## a-In–Ga–Zn–O with cation ratio In:Ga:Zn = 3:1:1, O atom (neighbours In at 2.10 Å (which has 5 O), In at 2.16 Å (4 O), In at 2.26 Å (6 O), In at 2.45 Å (6 O); 2.27 Å from the defect) at an O vacancy (charge +2; the missing O was bonded to 3 In; nearest metals In at 2.1 Å, In at 2.2 Å, In at 2.3 Å, In at 3.2 Å and In at 3.3 Å), 1 eV broadening applied, energy calibrant: measured ZnO peak
LAK with a full core hole on r2SCAN geometries results
remark: not checked against measurements; a learned potential made the glass
O K-edge absorption intensity at the top of peak 1 of 3 (as a cross section): 0.90 Mb
O K-edge XAS peak cross-section (peak 2 of 3): 0.58 Mb
maximum cross-section of the 3rd of 3 peaks in the O K-edge absorption spectrum: 0.53 Mb

## dried amorphous SiO2 substrate with exposed, strained silicon sites and 1.4 × 10¹⁴ free OH groups per cm², C atom (in C5HF6O2; bonded to H and 2 C) of reacted hexafluoroacetylacetone (enol) (split into C5HF6O2 (on Si) and H (on O)), adsorbed at a surface density of 0.69 × 10¹⁴ per cm²
r2SCAN ΔSCF on r2SCAN+rVV10 geometries results
remark: not checked against measurements; one small patch, and a learned potential made the glass; the surface is metastable, as it has a lower form; other products may be lower
ΔEB(C 1s) relative to C bound to H and 2 C in gaseous H(hfac): -0.57 eV
initial-state part of the C 1s shift (relative to C bonded to H and 2 C in gaseous Hhfac): 0.23 eV
final-state (screening) part of the C 1s shift (relative to C bonded to H and 2 C in gaseous Hhfac): -0.80 eV

## clean (110)-oriented RuAl surface, surface Ru atom (bonded to H, 6 Al and 4 Ru; level with the adsorbate-free surface's top heavy atom) beside reacted RuCp2 (split into C10H9Ru (on Al and Ru) and H (on Ru)), adsorbed at a surface density of 1.00 × 10¹⁴ per cm²
PBEsol ΔSCF on r2SCAN+rVV10 geometries results
remark: its lab check passed, but had no case like this; other products may be lower
ruthenium 3d5/2 core-electron binding energy shift (ΔCEBE) from the same level in the substrate: -0.08 eV

## gallium zinc oxide (amorphous, 5 Ga per 1 Zn), O atom (neighbours Ga at 1.84 Å (which has 4 O), Ga at 1.91 Å (4 O), Zn at 2.15 Å (4 O); 1.6 Å from the defect) at an O vacancy (charge +1; the missing O was bonded to 3 Ga; nearest metals Ga at 1.6 Å, Ga at 2.0 Å, Ga at 2.1 Å, Zn at 3.1 Å and Ga at 3.1 Å)
r2SCAN meta-GGA results
remark: a learned potential made the glass; this form is never the stable one in HSE06
s-projected atomic spin population (PAW sphere): 0.006 electrons
p component of the local spin magnetization in the PAW sphere: 0.047 electrons

## electron-induced ion-pair dissociation of gaseous IrI(CO) into CO⁺ and IrI⁻
B2GP-PLYP-D3(BJ)//ωB97X-D3(BJ) results
remark: not checked against measurements; a ground state's spin is unsure
0 K thermochemical threshold energy: 14.62 eV

## pristine Ru(0001), Cl atom (bonded to 3 Ru of the surface) of reacted WOCl4 (split into Cl3OW (on Ru) and Cl (on Ru)), adsorbed at a surface density of 0.99 × 10¹⁴ per cm²
r2SCAN ΔSCF on r2SCAN+rVV10 geometries results
remark: its lab check passed, but had no case like this; other products may be lower
Cl 2p3/2 core-level binding energy relative to EF (calibrated against one experimental peak): 198.86 eV

## isolated TiO2(101) slab of 5 cation layers cleaved from bulk anatase (I41/amd), bare surfaces
r2SCAN+rVV10 results
remark: the same calculation in HSE06 missed its lab check; the k-mesh can miss a band edge
ionization energy from the bulk VBM averaged over both surfaces: 7.74 eV

## wurtzite GaN (space group P63mc), Hg(Ga)
DD-RSH-CAM results
remark: a charge may not be stable; this method missed its lab check on levels
E_ZPL (electron capture, initial charge 0): 2.53 eV
relaxation energy for electron capture in charge state 0: 0.45 eV
mean phonon energy ħω for electron capture at q = 0: 59 meV
lower bound on the HR factor for electron capture at charge 0: 7.7
classical barrier for nonradiative electron capture in the 0 charge state: 2.42 eV
PL peak position for radiative electron capture by the 0 charge state: 2.09 eV

## scission of surface-bound COOH into surface-bound CO and OH on the Al/Co termination of CoAl(110)
harmonic transition-state theory on r2SCAN+rVV10//rev-vdW-DF2 results
remark: the same calculation in rev-vdW-DF2 missed its lab check on barriers; the slab's lower magnetic state isn't used
base-10 logarithm of the forward reaction rate constant in s⁻¹ at 200 °C: 7.2
base-10 logarithm of the forward reaction rate constant in s⁻¹ at 300 °C: 8.3
base-10 logarithm of the forward reaction rate constant in s⁻¹ at 400 °C: 9.0
log10(k_rev/s⁻¹) at 300 °C, per site at unit coverages: -5.1

## o-HfO2 (space group Pca21), C(O)-Vac(O) associate, charge -1, spin 1/2, on the O site with 3 Hf at a mean 2.10 Å and the O site with 4 Hf at a mean 2.18 Å, about C1 symmetry, nucleus: O with 3 Hf at 2.05 to 2.17 Å, 3.74 Å from the atom with the most spin
HSE06 hybrid DFT results
remark: this charge is never the stable one; the electron may be partly the host's own
isotropic hyperfine interaction with the oxygen-17 nucleus: -9.16 MHz
¹⁷O anisotropic hfi parameter (A∥ − a)/2: -2.62 MHz
eQV_zz/h at the ¹⁷O nucleus: 1.68 MHz
asymmetry of the EFG tensor: 0.44
spin-up minus spin-down electron count in the atom's Voronoi cell: 0.041 electrons
s-projected spin magnetization within the atom's PAW sphere: 0.001 electrons

## GaInO4Zn (space group R3m), vacancy on the Zn sublattice, orientationally averaged, ordered configuration, -2 charge state, without scattering by free carriers
PBEsol (partly with r2SCAN force constants) + T-matrix and Boltzmann transport results
remark: the same calculation in r2SCAN missed its lab check on dopants that give free carriers; the defect's scattering is probably a little low; the real, disordered material conducts heat much less well; a lower structure may have been missed; this charge state may not be the stable one
defect concentration for a 10% reduction in lattice thermal conductivity at 300 K: 2.6e+19 cm⁻³
defect concentration for a 50% reduction in lattice thermal conductivity at 300 K: 4.7e+20 cm⁻³

## Cp overlayer on the (321) face of molybdenum, in-plane cell area 1.67 nm²
optB88-vdW//rev-vdW-DF2 results
remark: not checked against measurements
average formation energy per adsorbate with respect to CH4 and H2 gases, 4.2 adsorbates/nm²: 4.25 eV

## reaction H2O2 + GeF(GeH3)3 → H2O + GeF(GeH3)2(OGeH3) in aqueous solution, purely implicit solvation in pure water, undissociated molecules at 1 M
LC-ωPBE-D3(BJ)/SMD//B3LYP-D4 results
remark: checked against only a few measurements
ΔG_rxn at 25 °C: -363.7 kJ/mol

## stepped H-covered Si(001)-(2×1) with SB steps of the nonrebonded type, reaction SiHCl(g) + H* → SiH2Cl* (insertion in a surface bond) at a surface Si atom at a step's edge, A = 4.73 nm² per surface cell
transition-state theory on rev-vdW-DF2//r2SCAN+rVV10 results
remark: not checked against measurements
log₁₀ of the rate of crossing the barrier from the gas, per free site, in s⁻¹, at p = 1 Torr and T = 400 °C: 4.3
log₁₀ of the rate of crossing the barrier from the gas, per free site, in s⁻¹, at p = 1 Torr and T = 600 °C: 3.7
log₁₀ of the rate of crossing the barrier from the gas, per free site, in s⁻¹, at p = 1 Torr and T = 800 °C: 3.3
log₁₀ of the rate of crossing the barrier from the gas, per free site, in s⁻¹, at p = 1 Torr and T = 1000 °C: 3.1
log10 of the rate constant in s⁻¹ from the adsorbed state at 400 °C: 10.9
log10 of the rate constant in s⁻¹ from the adsorbed state at 600 °C: 11.3

## hydroxylated α-Al2O3(0001) surface with 15.3 bridging OH groups per nm², C atom (in C10H24MoN3; bonded to N and 3 C; one of 2 alike) of the adsorbed product of the step O-H* + Mo(NtBu)2(NMe2)2 → O-Mo(NtBu)2(NMe2)* + HNMe2, adsorbed at a surface density of 0.73 × 10¹⁴ per cm²
r2SCAN on r2SCAN+rVV10 geometries results
remark: the product may have lower forms
Q_Bader of C (ground state): 0.47 e
q_Bader(C) with the core hole (hole charge included): -0.66 e
adsorbate's uptake of Bader electrons in response to core ionisation (overstates the charge transfer): 0.14
range of initial-state C 1s core-level shifts among like atoms (max − min): 0.07 eV

## gas-phase reaction SiEt4 + HF → SiEt3F + C2H6
ωB97M(2)//PBE0-D3(BJ) results
remark: not checked against measurements; the barrier from the reactants' complex may be much higher
single-step enthalpy of the transition state relative to separated reactants at 298 K: 151.2 kJ/mol

## diamond-cubic Ge (space group Fd-3m), Ga(Ge)-Vac(Ge) associate, total magnetic moment 1 μB for q = -2 and 0 μB for q = -3
DD-r2SCAN results
remark: depends on the cell's size; other motions may carry the capture; such barriers missed their lab check, and real ones can be far lower
hole capture barrier from Marcus theory (initial charge state -3): 1.21 eV

## a-In–Ga–Zn–O with cation ratio In:Ga:Zn = 1:4:1, Ga atom (bonded to 4 O; 3.77 Å from the defect) (the lower in coupling of 2 such) at an O vacancy holding one H (charge -1; as H on metal; the missing O was bonded to 1 In and 2 Ga; nearest metals Ga at 1.4 Å, In at 1.9 Å, Ga at 2.1 Å, In at 3.4 Å and Ga at 3.5 Å)
HSE06 on r2SCAN geometries results
remark: such values missed their lab check; a learned potential made the glass; metals trap two of the electrons, and in HSE06 such forms are almost never as stable as charge +1
C_Q (e²qQ/h) of ⁷¹Ga: 26.5 MHz

## indium zinc oxide (amorphous, 1 In per 2 Zn), O atom (bonded to 4 Zn; to 2 In and 3 Zn without the defect; 3.81 Å from the defect) at an O vacancy (charge +2; the missing O was bonded to 4 In; nearest metals In at 2.1 Å, In at 2.2 Å, In at 2.4 Å, In at 2.8 Å and Zn at 3.0 Å)
LAK on r2SCAN geometries results
remark: such values missed their lab check; a learned potential made the glass; includes a lasting rearrangement of the glass; the sign means little, as η is near 1
nuclear quadrupole coupling constant C_Q of ¹⁷O: -2.43 MHz

## second intermediate in the aqueous cleavage of the Si-Si bond of Si(SiH3)2(OH)-SiH3 (a cluster model of silicon) by water (helped by ethylenediamine), 3 further explicit waters, etchant at 1 mol/L, associative path; at this point: with the bond broken and a new group on the center
B3LYP-D4/C-PCM results
Si–Si distance to the leaving group: 4.103 Å

## amorphous Si3N4 with 4.3 NH2 and 4.3 NH per nm², reaction [CHO2]* + Ru(tmm)(CO)3 → [CHO2]Ru(tmm)(CO)2* + CO (Ru(tmm)(CO)3 = tricarbonyl(trimethylenemethane)ruthenium) at a full inhibitor layer of HCOOH (bound by HCOOH + NH2* → CHO2* + NH3; 4.3 per nm²), 1.16 nm² cell
HSE06-D3(BJ)//r2SCAN+rVV10 results
remark: not checked against measurements; an unconfirmed saddle; its edge-sharing tetrahedra may be unusually reactive; one patch of a glass that a learned potential made; the slab has a lower form
ETS relative to the separated reactants: 1.25 eV
activation barrier from the adsorbed state: 1.90 eV

## a-In–Ga–Zn–O with cation ratio In:Ga:Zn = 1:1:2, Zn atom (bonded to 4 O at 1.89 to 2.03 Å), quenched, defect-free, sample ID 2
r2SCAN with semicore states results
remark: such values missed their lab check; a learned potential made the glass
electric quadrupole interaction constant C_Q(⁶⁷Zn): -23.4 MHz

## polar orthorhombic (Pca2_1) ZrO2, Si on 3.12% of cation sites, uncompensated O vacancies on 3.12% of O sites, fully relaxed, one Zr31SiO62 special quasirandom structure (SQS), single-domain, x_1 along the long axis and x_3 along P, with P referenced to fluorite
r2SCAN meta-GGA results
remark: not checked against measurements
piezoelectric strain coefficient d33: -3.8 pm/V
piezoelectric strain coefficient d31: -2.8 pm/V
piezoelectric strain coefficient d32: -1.3 pm/V
piezoelectric strain coefficient d15: -3.1 pm/V
piezoelectric strain coefficient d24: 13.3 pm/V
effective piezoelectric coefficient d33,f of a clamped film along c: -5.08 pm/V

## hydrolysis of the Si-Si bond in SiH(SiH3)2-SiH3 (a cluster model of silicon) in aqueous solution, direct reaction in pure water with no adduct, 3 more waters included explicitly, alternative to the lowest route found
LC-ωPBE-D3(BJ)/SMD//B3LYP-D4 results
remark: this method missed its lab check
ΔG‡ at 25 °C (maximum rise in G from the reactants or any prior minimum): 153.4 kJ/mol

## Al–Sb bond cleavage in Al(OH)2(H2O)-SbH2 (a cluster model of AlSb) by HF in aqueous solution, with 3 extra explicit water molecules and 1 M etchant, route where the new group first attaches to the metal
ωB97M-V/SMD//B3LYP-D4 results
remark: this method missed its lab check; the metal has fewer neighbors than in many solids, so may react far more easily than its film; the metal may hold too few waters; ωB97M-V's barriers on metals are below measured ones
ΔG‡ at 25 °C (maximum rise in G from the reactants or any prior minimum): 31.6 kJ/mol
log10 k (Eyring, per bond, k in s⁻¹, 25 °C, 1 M etchant): 7.2

## hexagonal La2O3 (space group P-3m1), Vac(O)-mediated C(O) diffusion, path: the lowest for long-range travel within one plane, charge 0
r2SCAN meta-GGA results
remark: a rival form or path lies close; not checked against measurements
migration volume ΔVm = ∂Em/∂P: -3.9 Å^3
strain derivative of the migration barrier for biaxial strain in the (001) plane (tensile positive): 17 meV/%
min. dE_m/dε over orientations (uniaxial stress ∥ [100], tensile ε > 0): -6 meV/%
highest change in migration barrier per unit tensile strain over all orientations, uniaxial stress along [100]: 22 meV/%

## an isolated pair of neutral P and Tc atoms, lowest electronic state found, classical scattering by the repulsive part of the potential, P striking Tc at rest, by laboratory energy
scalar-relativistic r2SCAN results
remark: not checked against measurements
stopping cross section due to elastic nuclear collisions at 132 eV: 178 eV Å²
stopping cross section due to elastic nuclear collisions at 395 eV: 331 eV Å²
stopping cross section due to elastic nuclear collisions at 1316 eV: 553 eV Å²
stopping cross section due to elastic nuclear collisions at 3949 eV: 799 eV Å²

## gas-phase reaction Ga(iBu)3 → Ga(iBu)2 + iBu
CCSD(T)//PBE0-D3(BJ) results
remark: not checked against measurements
bond strength as the dissociation enthalpy at T = 298 K: 310.0 kJ/mol

## NH⁻ formation by electron impact on gas-phase N2H2 (ion-pair channel, with NH⁺ as co-product), parent molecule: diazene
r2SCAN-D4//ωB97X-D3(BJ) results
remark: not checked against measurements; a ground state's spin is unsure
0 K thermochemical threshold energy: 18.24 eV

## gas-phase DEA reaction CHFI2 + e⁻ → CHFI⁻ + I
ωB97M-V//ωB97X-D3(BJ) results
remark: not checked against measurements
0 K thermochemical threshold energy: 0.45 eV

## the gas-phase dissociation Mg(CF3)Cl → MgCl + CF3
CCSD(T)//ωB97X-D3(BJ) results
remark: not checked against measurements
D_0: 2.83 eV

## 3C-SiC (F-43m) containing 3.0×10²¹ cm⁻³ of substitutional Al_Si (6.25% of the Si sublattice), non-SOC calculation, ordered array of neutral impurities, host at its undoped r2SCAN lattice constants
TASK on r2SCAN geometries results
remark: the same calculation in HSE06 missed its lab check
optical effective mass of holes m*_opt: 0.746 m_0
unscreened plasma frequency: 2.36 eV